{"compound": "H-covered 3C-SiC(001) 2×1 surface", "system": "reaction SiH4(g) + H* → SiH3* + H2(g) (exchange with a surface group; the molecule's Si atom gives one of its own H atoms to the leaving group, and takes the surface's) at a surface Si atom, surface supercell of 1.52 nm²", "method": "rev-vdW-DF2//r2SCAN+rVV10", "remark": "not checked against measurements", "activation barrier (from the adsorbed state) [eV]": 2.24, "transition-state energy (relative to the separated reactants) [eV]": 2.07, "reverse barrier (from the adsorbed products) [eV]": 2.03, "overall barrier (largest rise from any state to a later one, desorption included) [eV]": 2.24}
{"compound": "amorphous In-Ga-Zn oxide (In:Ga:Zn = 1:2:1)", "system": "O atom (bonded to 2 In and 2 Zn; 3.31 Å from the defect) at an O vacancy holding one H (charge +1; as H on metal; the missing O was bonded to 1 In and 2 Ga; nearest metals Ga at 1.6 Å, Ga at 2.8 Å, In at 2.8 Å, In at 2.9 Å and Zn at 3.2 Å)", "method": "HSE06 on r2SCAN geometries", "remark": "such values missed their lab check; a learned potential made the glass", "quadrupole coupling C_Q of ¹⁷O [MHz]": -2.37}